Computed values

compound  space group  system  functional  remark  result
ZnY2ScN  P4/mmm  -  optB86b-vdW  -  DOS within ~0.4 eV of E_F 0.667 states/eV per atom
Sc4Ga5Si3  Cm  -  MS-PBEl  -  DOS within ~0.4 eV of E_F 0.533 states/eV per atom
Ta₈MnMo  P-1  -  HSE06  -  DOS within ~0.4 eV of E_F 0.682 states/eV per atom; Hill shear modulus 81.98 GPa; E_VRH 218.2 GPa; maximum zone-centre phonon frequency ω_max of the modelled cell 270.4 cm⁻¹; Poisson's ratio (Voigt–Reuss–Hill average) 0.331; v_L (polycrystal) 4.576 km/s
Ir2ZnZr  I4/mmm  -  LDA  -  DOS within ~0.4 eV of E_F 0.260 states/eV per atom
HfZrBr5Cl  Cm  -  LDA  -  DOS within ~0.4 eV of E_F 0.544 states/eV per atom
TiTa₄NbC₆  P3m1  -  optB86b-vdW  -  DOS within ~0.4 eV of E_F 0.322 states/eV per atom
Hf2PdAu3  P4mm  -  HSE06  -  DOS within ~0.4 eV of E_F 0.205 states/eV per atom
CrWMo₂Pt₈  I4/mmm  -  r2SCAN  -  DOS within ~0.4 eV of E_F 0.715 states/eV per atom; spin polarization ratio near the Fermi energy 6.99 %; maximum zone-centre phonon frequency ω_max of the modelled cell 262.4 cm⁻¹; largest local magnetic moment (spin contribution) 2.358 μB
ordered SrMnSn₀.₇₅Ge₀.₂₅  I4mm  -  HSE06  not the ground state  DOS within ~0.4 eV of E_F 0.266 states/eV per atom; spin polarization ratio near the Fermi energy -33.46 %; largest local magnetic moment (spin contribution) 4.580 μB
Ta₂HfAl₉  Fmmm  -  optB88-vdW  -  DOS within ~0.4 eV of E_F 0.246 states/eV per atom
Sc₄PdPt₃Zn₂  Cm  -  HISS  -  DOS within ~0.4 eV of E_F 0.431 states/eV per atom; formation energy referenced to the Immm phases of Sc₂Pd₂Zn and Sc₂Pt₂Zn -5.788 meV atom⁻¹
V₃FeO₆  R3  -  r2SCAN  -  DOS within ~0.4 eV of E_F 0.597 states/eV per atom; spin polarization ratio near the Fermi energy 55.71 %; largest local magnetic moment (spin contribution) 3.618 μB; formation energy referenced to the R-3c phases of Fe₂O₃ and V₂O₃ -41.18 meV atom⁻¹
Co₂CuSn  P4/mmm  -  PBEsol  -  DOS within ~0.4 eV of E_F 1.123 states/eV per atom; spin polarization ratio near the Fermi energy -54.15 %; maximum zone-centre phonon frequency ω_max of the modelled cell 275.6 cm⁻¹; largest local magnetic moment (spin contribution) 0.648 μB
Hf2TiCoV4Ge4  Amm2  at 5 GPa  PBEsol  -  DOS within ~0.4 eV of E_F 0.725 states/eV per atom
GeSi₅C₅Sn  P3m1  -  SCAN  -  DOS within ~0.4 eV of E_F 0.103 states/eV per atom
WRh2Cu  Fmmm  -  PBEsol  doubtful: it relaxed to a cell whose proportions differ from the given one's by over 8%  DOS within ~0.4 eV of E_F 0.495 states/eV per atom
HfTaNbC3  P4mm  -  HSE06  -  DOS within ~0.4 eV of E_F 0.243 states/eV per atom
NbHf5C6  P-3m1  -  r²SCAN+SOC  -  DOS within ~0.4 eV of E_F 0.192 states/eV per atom
Nb₃WS₈  C2/m  -  GFN1-xTB (tight binding)  -  DOS within ~0.4 eV of E_F 0.818 states/eV per atom
ordered CrTe₁.₂₅Se₀.₇₅  R3  -  LDA  -  DOS within ~0.4 eV of E_F 0.642 states/eV per atom; spin polarization ratio near the Fermi energy 8.08 %; largest local magnetic moment (spin contribution) 2.810 μB
Ga6AsP2Sb3  C2/m  -  HSE06  -  DOS within ~0.4 eV of E_F 0.358 states/eV per atom
Ti2MoC2Si  P-6m2  -  r²SCAN+D3(BJ)-ATM  -  DOS within ~0.4 eV of E_F 0.405 states/eV per atom
V₄GeTe₈  F-43m  -  PBEsol  -  DOS within ~0.4 eV of E_F 0.555 states/eV per atom; spin polarization ratio near the Fermi energy -26.59 %; Hill shear modulus 34.76 GPa; E_VRH 86.73 GPa; elastic constant C11 100.1 GPa; elastic constant C12 35.86 GPa
PdZn₅  P2/m  -  PBEsol  -  DOS within ~0.4 eV of E_F 0.242 states/eV per atom
rock-salt LaP  Fm-3m  -  WC  -  DOS within ~0.4 eV of E_F 0.210 states/eV per atom
Zn₃Al  Pm-3m  -  HSEsol+SOC  -  DOS within ~0.4 eV of E_F 0.254 states/eV per atom
Mn₃PtAs  P-4m2  -  HISS  -  DOS within ~0.4 eV of E_F 0.224 states/eV per atom; largest local magnetic moment (spin contribution) 4.669 μB
MgZn3Zr4Bi4  I4mm  -  HSE06  -  DOS within ~0.4 eV of E_F 0.379 states/eV per atom; formation energy referenced to the P4/nmm phases of MgZrBi and ZnZrBi 8.187 meV atom⁻¹
Ca2NiIn  P4/mmm  -  LDA  -  DOS within ~0.4 eV of E_F 0.672 states/eV per atom
Sc₆Sn₂SiTe₃  C2/m  -  rev-vdW-DF2  -  DOS within ~0.4 eV of E_F 0.325 states/eV per atom
ordered Ta₀.₂₅Nb₀.₇₅VAl  Pmm2  (001)-plane biaxial strain: +1%  optB86b-vdW  -  DOS within ~0.4 eV of E_F 0.913 states/eV per atom
Hf₂VIrO₈  Cmm2  -  LDA  -  DOS within ~0.4 eV of E_F 0.190 states/eV per atom